{"formula": "(110) Al5Cu3NiCo surface", "sg": "P4mm", "case": "thickness t = 6.2 Å", "xc": "HSEsol", "theoretical band gap [eV]": 0.00}